Calculated properties

sodium lead plutonium chloride (Na₂PbPuCl₈) (P2/m, #10) by r2SCAN+rVV10 -> hole effective density of states (Nv) at 300 K 1.6e+20 per cm³, energy offset ΔE to the next same-spin valence band 0.63 eV, energy spacing ΔE between the α- and β-spin valence-band tops 0.01 eV
sodium lithium molybdenum oxide (Na₃LiMo₂O₆) (P1̄, #2) by r2SCAN+U -> d_NN(Mo–O) 1.99 Å, d_NN(Li–O) 2.18 Å, d_NN(Na–O) 2.28 Å
aluminum chromium tin oxide (AlCrSnO₆) (P4₂nm, #102) by HSE06 -> computed minimum direct band gap 1.12 eV
yttrium zinc telluride (Y₆ZnTe₂) (Pnma, #62) by r2SCAN+rVV10 -> DOS at the Fermi level 0.57 per eV per atom